Computed values

magnesium iodide (MgI2) (R-3m) by PET-OMat-S+D3(BJ) (machine-learned potential) => lowest q = 0 optical phonon frequency ν_opt (minus sign if imaginary) 66.64 cm-1